Simulation summary

ωB97X-D3(BJ) run on transition state of the gas-phase protolysis Rh(cod)Cp + HBr → Rh(cod)Br + CpH, singlet path; cod: 1,5-cyclooctadiene finished: magnitude of the imaginary frequency = 456 cm-1, total Hirshfeld charge on the first reactant's atoms = 0.47 e
HISS run on wurtzite GaN, defect pair of iron at the gallium position and a nitrogen interstitial, net spin 4 μB at charge +2 and 3 μB at charge +1 (remark: may be a broken-symmetry spin state; other motions may carry the capture; such barriers missed their lab check, and real ones can be far lower) finished: Marcus capture barrier (electron capture at charge +2) = 1.16 eV
transition-state theory on HSE06-D3(BJ)//r²SCAN+rVV10 with a ωB97M-V cluster correction run on diamond(111) that is otherwise H-covered, reaction BH2* → BH* + H* (decomposition of an adsorbed fragment; the group's H moves to a surface C atom that is two bonds from its site) at two neighbouring top atoms (C-BH2 and bare C), 0.88 nm² cell (remark: r2SCAN+rVV10 missed its lab check on barriers) finished: log10 of the rate constant of crossing the barrier in s⁻¹ (700 °C) = 6.9, log10 of the rate constant of crossing the barrier in s⁻¹ (900 °C) = 7.9, log10 of the rate constant of crossing the barrier in s⁻¹ (1100 °C) = 8.6
ωB97M-V/SMD//B3LYP-D4 run on Hf–O bond cleavage by F⁻ in the hafnium silicate cluster model Hf(OSiH3)2(OH)-OSiH3 in aqueous solution, 3 further explicit waters, etchant at 1 mol/L, a path on which the metal first binds the new group (remark: this method missed its lab check; includes the metal's uptake of water; the metal may hold too few waters; forms with a further bridge, which can be much lower, were left out) finished: Gibbs energy of the product complex relative to the separated reactants (25 °C) = -50.7 kJ/mol
r2SCAN run on MoP (space group P-6m2), Rh on P's site, rich limits set by the pure elements or spontaneous vacancies, ignoring other compounds (remark: not checked against measurements) finished: solution energy (Mo-rich, Rh from bulk Rh) = 2.19 eV, solution energy (P-rich, Rh from bulk Rh) = 3.60 eV
PBEsol on HSE06 geometries run on Ga1 In1 O4 Zn1 (space group P2/m), defect pair of hafnium at the indium position and lithium at the zinc position, Ga and Zn ordered in rows, charge +1, spin 1/2, on the In site with 6 O at a mean 2.19 Å, about C1 symmetry, nucleus: Hf with 7 O at 2.05 to 2.36 Å, part of the defect, 4.34 Å from the atom with the most spin (remark: the isotropic part lacks core polarization) finished: isotropic ¹⁷⁷Hf hyperfine coupling a = -1.91 MHz, axial ¹⁷⁷Hf hyperfine coupling b (A∥ = a + 2b) = 0.10 MHz
r²SCAN+rVV10 run on free-standing (111) slab of nonpolar orthorhombic (Pbcn) Hf0.5Zr0.5O2 with 8 cation layers, indexed on a 4.9 × 5.7 × 5.2 Å cell, Hf and Zr in alternate planes, bare (remark: not checked against measurements; it may have no barrier to the lower form; only metastable) finished: surface energy (mean of both faces) = 1.61 J/m², energy relative to the bulk monoclinic (P21/c) phase = 436.6 meV per cation, energy above the lowest structure found for this film = 94 meV per cation, magnitude of the difference between its faces' vacuum levels = 0.25 eV
r²SCAN-D4//ωB97X-D3(BJ) run on gas-phase ion-pair formation e⁻ + MnCp(CO)(SMe2) → MnCp(SMe2)⁻ (as loosely held pieces) + CO⁺ + e⁻ (remark: not checked against measurements) finished: thermochemical threshold energy at 0 K = 15.43 eV
harmonic transition-state theory on RPBE//rev-vdW-DF2 run on MoO2Br2* → MoOBr2* + O* on I-precovered, Si-terminated tetragonal MoSi2(112) (5.6 I/nm²), 1.24 nm² cell (remark: the surface itself rearranges; the layer rearranges into a higher form than its reference, and a lower one may exist; the barrier may be too high, as the path starts above the reactants' lowest state; the search may have missed a lower arrangement of the layer; may be too fast, as any rise to the separated fragments isn't counted; the reactant is unbound in this method, so this means little) finished: log10 of the forward rate constant in s⁻¹ (200 °C) = 0.1, log10 of the forward rate constant in s⁻¹ (300 °C) = 2.4, log10 of the forward rate constant in s⁻¹ (400 °C) = 4.0
r²SCAN on HSE06 geometries run on low quartz (SiO2), defect pair of carbon at the silicon position and zirconium at the silicon position, charge +1, spin 1/2, about C1 symmetry, nucleus: Zr with 4 O at 1.90 to 2.07 Å, part of the defect, 2.98 Å from the atom with the most spin (remark: the isotropic part lacks core polarization; in a test radical the isotropic part was over 25% off the all-electron value) finished: axial ⁹¹Zr hyperfine coupling b (A∥ = a + 2b) = -0.07 MHz
PBEsol + non-self-consistent spin-orbit coupling on rescaled r²SCAN geometries run on RhAl (space group Pm-3m), free-standing 0.43 nm thick (111) film, 5 atomic layers, both faces Al-terminated finished: density of states at the Fermi level = 0.477 states/(eV atom)
HSE06 ΔSCF on r²SCAN geometries run on a-In-Zn-O (cation ratio In:Zn = 2:1), O atom (of a hydroxyl; neighbours In at 2.27 Å (which has 6 O), In at 2.31 Å (4 O), In at 2.32 Å (6 O); H at 0.983 Å; 0.98 Å from the defect) at interstitial H (charge -1; as a hydroxyl; nearest metals Zn at 2.4 Å, In at 2.6 Å, In at 2.7 Å, Zn at 2.8 Å and In at 2.9 Å) (remark: a learned potential made the glass; it may ionize in a larger cell; metals trap two of the electrons, and in HSE06 such forms are almost never as stable as charge +1; includes a lasting rearrangement of the glass; without the cell's charged background, about 0.2 eV higher per unit of positive charge) finished: core-level O 1s binding-energy shift (relative to its element's mean in the defect-free film) = 1.24 eV